First-principles data

ωB97X-D3(BJ) predicts that gaseous LaOF⁺ (doublet, cation of: fluorooxolanthanum) has a lanthanum–oxygen distance of 2.153 Å, a lanthanum–fluorine distance of 2.057 Å and an angle between the La–F and La–O bonds of 110 °.

ωB97X-D3(BJ) gives gaseous La(OH)2⁻ (singlet, anion of: dihydroxolanthanum) a distance between the central La atom and a coordinating O atom of 2.185 Å and an O-La-O bond angle of 114 °.